Simulation summary

1. CaV0.25Ti0.75O3 (Pnma, no. 62), random mixed crystal: r²SCAN+U mean absolute spin magnetic moment within V atomic spheres 0.76 μ_B
2. ScSbTe3 (Pnma), Sc on Sb's site, in the growth that favours it most: r²SCAN+rVV10 with HSE06 band edges midgap formation energy 0.68 eV